Computed values

α-Al2O3, gallium-vacancy pair (Ga_Al–V_Al), charge -2, spin 1/2, about C1 symmetry, nucleus: Al with 6 O at 1.86 to 1.94 Å, 1.89 Å from the atom with the most spin by DD-PBE0 on HSE06 geometries (remark: the isotropic part lacks core polarization) -> isotropic ²⁷Al HFCC -20.3 MHz, ²⁷Al anisotropic hyperfine constant b (A∥ = a + 2b) 1.13 MHz
AlN, carbon-gallium pair (C_N–Ga_Al), charge +1, spin 1, about C1 symmetry, nucleus: Al with 3 N at 1.85 Å and 1 C at 2.15 Å, 2.15 Å from the atom with the most spin by PBEsol on HSE06 geometries (remark: the isotropic part lacks core polarization) -> isotropic ²⁷Al HFCC -3.39 MHz, ²⁷Al anisotropic hyperfine constant b (A∥ = a + 2b) 6.44 MHz